Calculated properties

crystal; case; functional; remark; transition-state energy relative to the adsorbed state [eV]; E_TS relative to separated reactants [eV]; reverse barrier from the adsorbed products [eV]
hydroxylated β-Ga₂O₃(010) with 5.8 terminal and 5.8 bridging OH/nm²; reaction O-H* + Ti(OiPr)4 → O-Ti(OiPr)3* + iPrOH (first ligand exchange), 1.37 nm² simulation cell; HSE06-D3(BJ)//r2SCAN+rVV10; "r2SCAN+rVV10 missed its lab check on barriers; crowded by its periodic images"; 0.16; -1.53; 0.18